Calculations on p-type transport in La2BiN (P4/nmm) with r2SCAN+SOC (remark: The undoped crystal's own electrons and holes change the coefficient by 10 μV/K or more up to 10²⁰ per cm³ at 300 K, up to 10²⁰ at 600 K and up to 10²¹ at 900 K, and the second set's often at heavier doping and lower temperature too. Those values, of which some even have their sign reversed, hang on the overlap, and on giving electrons and holes the same relaxation time. r2SCAN can close a real gap. HSE06 gives these bands no gap) yield a Seebeck coefficient at 900 K (doping 1e+18 per cm³) of 1 μV/K, a Seebeck coefficient at 900 K (doping 1e+19 per cm³) of 3 μV/K, a Seebeck coefficient at 900 K (doping 1e+20 per cm³) of 22 μV/K and a Seebeck coefficient at 900 K (doping 1e+21 per cm³) of 92 μV/K.

Calculations on p-type transport in BaTi4O9 (Pmmn) with r2SCAN+SOC (remark: The holes are so heavy that they may hop rather than move in bands, which the calculation assumes) yield a Seebeck coefficient at 900 K (doping 1e+18 per cm³) of 870 μV/K, a Seebeck coefficient at 900 K (doping 1e+19 per cm³) of 671 μV/K, a Seebeck coefficient at 900 K (doping 1e+20 per cm³) of 473 μV/K and a Seebeck coefficient at 900 K (doping 1e+21 per cm³) of 274 μV/K.

With HSE06+SOC, we obtain for conduction-band electrons in orthorhombic TiNiSi a Seebeck coefficient at 900 K (doping 1e+18 per cm³) of -17 μV/K, a Seebeck coefficient at 900 K (doping 1e+19 per cm³) of -17 μV/K, a Seebeck coefficient at 900 K (doping 1e+20 per cm³) of -24 μV/K and a Seebeck coefficient at 900 K (doping 1e+21 per cm³) of -62 μV/K.

Calculations on conduction-band electrons in InSbSe4 (P2/m) with HSE06+SOC yield a Seebeck coefficient at 900 K (doping 1e+18 per cm³) of -37 μV/K, a Seebeck coefficient at 900 K (doping 1e+19 per cm³) of -50 μV/K and a Seebeck coefficient at 900 K (doping 1e+20 per cm³) of -122 μV/K.

Calculations on conduction-band electrons in SrBiO2I (Cmcm) with HSE06+SOC yield a Seebeck coefficient at 900 K (doping 1e+18 per cm³) of -681 μV/K, a Seebeck coefficient at 900 K (doping 1e+19 per cm³) of -482 μV/K, a Seebeck coefficient at 900 K (doping 1e+20 per cm³) of -285 μV/K and a Seebeck coefficient at 900 K (doping 1e+21 per cm³) of -102 μV/K.

With r2SCAN+SOC, we obtain for p-type transport in In2O3 (Pbcn) (remark: The undoped crystal's own electrons and holes change the coefficient by 10 μV/K or more up to 10¹⁸ per cm³ at 900 K, and the second set's often at heavier doping and lower temperature too. Those values hang on the gap, and on giving electrons and holes the same relaxation time. r2SCAN usually makes a gap too narrow. HSE06 gives these bands a gap of 2.48 eV; The holes are so heavy that they may hop rather than move in bands, which the calculation assumes) a Seebeck coefficient at 900 K (doping 1e+18 per cm³) of 914 μV/K, a Seebeck coefficient at 900 K (doping 1e+19 per cm³) of 727 μV/K, a Seebeck coefficient at 900 K (doping 1e+20 per cm³) of 529 μV/K and a Seebeck coefficient at 900 K (doping 1e+21 per cm³) of 331 μV/K.

Calculations on p-type transport in Mg2TiGeN4 (Pmn2_1) with HSE06+SOC yield a Seebeck coefficient at 900 K (doping 1e+18 per cm³) of 794 μV/K, a Seebeck coefficient at 900 K (doping 1e+19 per cm³) of 595 μV/K, a Seebeck coefficient at 900 K (doping 1e+20 per cm³) of 398 μV/K and a Seebeck coefficient at 900 K (doping 1e+21 per cm³) of 211 μV/K.

With HSE06+SOC, we obtain for p-type transport in Ag2GeF6 (P2_1/c) (remark: The holes are so heavy that they may hop rather than move in bands, which the calculation assumes) a Seebeck coefficient at 900 K (doping 1e+18 per cm³) of 897 μV/K, a Seebeck coefficient at 900 K (doping 1e+19 per cm³) of 698 μV/K, a Seebeck coefficient at 900 K (doping 1e+20 per cm³) of 500 μV/K and a Seebeck coefficient at 900 K (doping 1e+21 per cm³) of 300 μV/K.

Calculations on conduction-band electrons in α-Na2UO4 with r2SCAN+SOC (remark: The electrons are so heavy that they may hop rather than move in bands, which the calculation assumes) yield a Seebeck coefficient at 900 K (doping 1e+18 per cm³) of -836 μV/K, a Seebeck coefficient at 900 K (doping 1e+19 per cm³) of -639 μV/K, a Seebeck coefficient at 900 K (doping 1e+20 per cm³) of -440 μV/K and a Seebeck coefficient at 900 K (doping 1e+21 per cm³) of -238 μV/K.

Calculations on holes in C6H6KNaO7 (P-1) with r2SCAN+SOC yield a Seebeck coefficient at 900 K (doping 1e+18 per cm³) of 792 μV/K, a Seebeck coefficient at 900 K (doping 1e+19 per cm³) of 594 μV/K, a Seebeck coefficient at 900 K (doping 1e+20 per cm³) of 395 μV/K and a Seebeck coefficient at 900 K (doping 1e+21 per cm³) of 194 μV/K.

With HSE06+SOC, we obtain for electrons in Ba2BiScO6 (Fm-3m) a Seebeck coefficient at 900 K (doping 1e+18 per cm³) of -672 μV/K, a Seebeck coefficient at 900 K (doping 1e+19 per cm³) of -474 μV/K, a Seebeck coefficient at 900 K (doping 1e+20 per cm³) of -280 μV/K and a Seebeck coefficient at 900 K (doping 1e+21 per cm³) of -110 μV/K.

With HSE06+SOC, we obtain for conduction-band electrons in In2P2O7 (P2_1/c) a Seebeck coefficient at 900 K (doping 1e+18 per cm³) of -697 μV/K, a Seebeck coefficient at 900 K (doping 1e+19 per cm³) of -499 μV/K, a Seebeck coefficient at 900 K (doping 1e+20 per cm³) of -302 μV/K and a Seebeck coefficient at 900 K (doping 1e+21 per cm³) of -115 μV/K.

With HSE06+SOC, we obtain for holes in orthorhombic ZnSb (Pbca) a Seebeck coefficient at 900 K (doping 1e+18 per cm³) of 53 μV/K, a Seebeck coefficient at 900 K (doping 1e+19 per cm³) of 294 μV/K and a Seebeck coefficient at 900 K (doping 1e+20 per cm³) of 148 μV/K.

With DFT-HSE06, we obtain for conduction-band electrons in Cs3TbF6 (Fm-3m) a Seebeck coefficient at 900 K (doping 1e+18 per cm³) of -542 μV/K, a Seebeck coefficient at 900 K (doping 1e+19 per cm³) of -345 μV/K and a Seebeck coefficient at 900 K (doping 1e+20 per cm³) of -162 μV/K.

With DFT-HSE06, we obtain for conduction-band electrons in DyCu4In (F-43m) a Seebeck coefficient at 900 K (doping 1e+18 per cm³) of 26 μV/K, a Seebeck coefficient at 900 K (doping 1e+19 per cm³) of 23 μV/K and a Seebeck coefficient at 900 K (doping 1e+20 per cm³) of -14 μV/K.

Calculations on conduction-band electrons in La(H2PO2)3 (P-1) with r2SCAN+SOC (remark: The electrons are so heavy that they may hop rather than move in bands, which the calculation assumes) yield a Seebeck coefficient at 900 K (doping 1e+18 per cm³) of -885 μV/K, a Seebeck coefficient at 900 K (doping 1e+19 per cm³) of -688 μV/K, a Seebeck coefficient at 900 K (doping 1e+20 per cm³) of -490 μV/K and a Seebeck coefficient at 900 K (doping 1e+21 per cm³) of -290 μV/K.

Calculations on conduction-band electrons in CsK2Ho(PO4)2 (P-3m1) with r2SCAN+SOC yield a Seebeck coefficient at 900 K (doping 1e+18 per cm³) of -560 μV/K, a Seebeck coefficient at 900 K (doping 1e+19 per cm³) of -364 μV/K, a Seebeck coefficient at 900 K (doping 1e+20 per cm³) of -187 μV/K and a Seebeck coefficient at 900 K (doping 1e+21 per cm³) of -74 μV/K.

Calculations on electrons in Ba2ZrSnO6 (Fm-3m) with r2SCAN+SOC yield a Seebeck coefficient at 900 K (doping 1e+18 per cm³) of -660 μV/K, a Seebeck coefficient at 900 K (doping 1e+19 per cm³) of -462 μV/K, a Seebeck coefficient at 900 K (doping 1e+20 per cm³) of -272 μV/K and a Seebeck coefficient at 900 K (doping 1e+21 per cm³) of -131 μV/K.

With r2SCAN+SOC, we obtain for holes in half-Heusler YPdBi (F-43m) (remark: The undoped crystal's own electrons and holes change the coefficient by 10 μV/K or more up to 10¹⁹ per cm³ at 300 K, up to 10²⁰ at 600 K and up to 10²⁰ at 900 K, and the second set's often at heavier doping and lower temperature too. Those values, of which some even have their sign reversed, hang on the gap, and on giving electrons and holes the same relaxation time. HSE06 gives these bands a gap of 0.12 eV) a Seebeck coefficient at 900 K (doping 1e+18 per cm³) of -20 μV/K, a Seebeck coefficient at 900 K (doping 1e+19 per cm³) of -8 μV/K and a Seebeck coefficient at 900 K (doping 1e+20 per cm³) of 78 μV/K.

With HSE06+SOC, we obtain for conduction-band electrons in AgRhF4 (P2_1/c) a Seebeck coefficient at 900 K (doping 1e+18 per cm³) of -767 μV/K, a Seebeck coefficient at 900 K (doping 1e+19 per cm³) of -568 μV/K, a Seebeck coefficient at 900 K (doping 1e+20 per cm³) of -370 μV/K and a Seebeck coefficient at 900 K (doping 1e+21 per cm³) of -178 μV/K.

Calculations on conduction-band electrons in wurtzite-derived BeSiN2 with r2SCAN+SOC yield a Seebeck coefficient at 900 K (doping 1e+18 per cm³) of -624 μV/K, a Seebeck coefficient at 900 K (doping 1e+19 per cm³) of -426 μV/K, a Seebeck coefficient at 900 K (doping 1e+20 per cm³) of -240 μV/K and a Seebeck coefficient at 900 K (doping 1e+21 per cm³) of -122 μV/K.

Calculations on p-type transport in BaAg2GeS4 (I-42m) with r2SCAN+SOC yield a Seebeck coefficient at 900 K (doping 1e+18 per cm³) of 577 μV/K, a Seebeck coefficient at 900 K (doping 1e+19 per cm³) of 388 μV/K, a Seebeck coefficient at 900 K (doping 1e+20 per cm³) of 205 μV/K and a Seebeck coefficient at 900 K (doping 1e+21 per cm³) of 99 μV/K.

With HSE06+SOC, we obtain for p-type transport in CaFe2O4-type BaLa2O4 (remark: The holes are so heavy that they may hop rather than move in bands, which the calculation assumes) a Seebeck coefficient at 900 K (doping 1e+18 per cm³) of 833 μV/K, a Seebeck coefficient at 900 K (doping 1e+19 per cm³) of 634 μV/K, a Seebeck coefficient at 900 K (doping 1e+20 per cm³) of 436 μV/K and a Seebeck coefficient at 900 K (doping 1e+21 per cm³) of 241 μV/K.

Calculations on p-type transport in Ba4YCuW2O12 (P4/mmm) with HSE06+SOC yield a Seebeck coefficient at 900 K (doping 1e+18 per cm³) of 753 μV/K, a Seebeck coefficient at 900 K (doping 1e+19 per cm³) of 578 μV/K, a Seebeck coefficient at 900 K (doping 1e+20 per cm³) of 380 μV/K and a Seebeck coefficient at 900 K (doping 1e+21 per cm³) of 182 μV/K.